We ran PBEsol on bulk diffusion of Mo in Ru (remark: the same calculation in r2SCAN missed its lab check) and found that its diffusion barrier of the Mo_RuV_Ru pair is 2.52 eV.